Computed values

OH-terminated amorphous SiO2 (4.1 OH nm⁻²), reaction Ru(tmm)(CO)3 → Ru(tmm)(CO)2* + CO (Ru(tmm)(CO)3 = tricarbonyl(trimethylenemethane)ruthenium) at a full inhibitor layer of butanoic acid (bound by nPrCOOH + OH* → C4H7O2* + H2O; 3.4 per nm²), 1.45 nm² cell
functional: r²SCAN+rVV10
remark: an unconfirmed saddle; one patch of a glass that a learned potential made; the slab has a lower form
Bader charge of the reacting O atom at the transition state: -1.67 e
Bader charge of the reacting Ru atom at the transition state: 0.85 e
Bader charge of the reacting C atom at the transition state: 1.18 e